Calculated properties

DFT-r2SCAN gives YCaO2Cl(010) [#12] (film thickness 7.9 Å) a surface energy per unit area of 0.84 J/m². DFT-HSE06 predicts that Pt3Mo(110) [#47] (film thickness 4.5 Å) (remark: doubtful: it includes the strain energy of another functional's geometry) has a surface energy per unit area of 1.86 J/m². DFT-PBEsol gives VYO3(100) [#62] (film thickness 11.2 Å) a surface energy per unit area of 1.45 J/m². DFT-HSE06 gives Zn3PtSc3Si2(10-10) [#189] (film thickness 5.6 Å) (remark: doubtful: it includes the strain energy of another functional's geometry) a surface energy per unit area of 1.66 J/m². DFT (LDA) gives Ga4Ag2PdBa(10-10) [#166] (film thickness 5.1 Å) (remark: doubtful: it includes the strain energy of another functional's geometry) a surface energy per unit area of 0.96 J/m². DFT-PBEsol gives Co2Cu2In3Sb3(11-20) [#156] (film thickness 8.3 Å) a surface energy per unit area of 0.96 J/m². DFT-HSE06 gives InAg2Au(100) [#119] (film thickness 6.3 Å) (remark: doubtful: it includes the strain energy of another functional's geometry) a surface energy per unit area of 0.82 J/m². rev-vdW-DF2 predicts that PdLa2Ge2(010) [#12] (film thickness 8.8 Å) (remark: doubtful: it includes the strain energy of another functional's geometry) has a surface energy per unit area of 1.30 J/m². SevenNet-l3i5 (machine-learned potential) gives RhFe2Zr3(110) [#123] (film thickness 9.0 Å) a surface energy per unit area of 1.48 J/m². DFT-PBEsol predicts that ordered Rb2Se0.5Te0.5(11-20) [#166] (film thickness 11.6 Å) has a surface energy per unit area of 0.20 J/m². GAM predicts that GaSc3O(110) [#63] (film thickness 12.7 Å) (remark: doubtful: it includes the strain energy of another functional's geometry) has a surface energy per unit area of 1.62 J/m². DFT-HSE06 gives AlNaFr2Cl6(110) [#225] (film thickness 10.9 Å) a surface energy per unit area of 0.20 J/m². DFT-r2SCAN predicts that SnAuPd(110) [#107] (film thickness 7.5 Å) has a surface energy per unit area of 0.59 J/m². DFT-r2SCAN gives the (100) surface of Pt2Ni2Cu5Al [C2] (4.2 Å film) a surface energy per unit area of 1.66 J/m². r²SCAN+rVV10 predicts that GaNi4Ta(010) [#12] (film thickness 3.9 Å) (remark: doubtful: it includes the strain energy of another functional's geometry) has a surface energy per unit area of 2.98 J/m². DFT-HSE06 predicts that the (100) surface of AuSn3Sb [P21/c] (9.6 Å film) (remark: doubtful: it includes the strain energy of another functional's geometry) has a surface energy per unit area of 0.30 J/m².